## α-cristobalite SiO2(101) surface with 4.9 single silanol groups per nm², band of the O-H stretch of hydrogen-bonded OH bonded to Si (one mode per cell) at the reacting site after the step Mo(CO)6 → Mo(CO)5* + CO, 1.6 nm² supercell
rev-vdW-DF2 results
remark: the product may have lower forms
average length of the stretching bonds: 0.978 Å

## clean Si(001)-2×1, band of the Ge-Si stretch of SiH bonded to two Cl and Ge (mixed with the skeletal bend at SiH bonded to two Cl and Ge; one mode per cell) at the reacting site after the step SiH2Cl2(g) → SiHCl2* + H* (at neighbouring atoms of two dimers in one row (bare Ge and bare Ge)), 2.4 nm² cell
rev-vdW-DF2 results
remark: the product may have lower forms
average length of the stretching bonds: 2.375 Å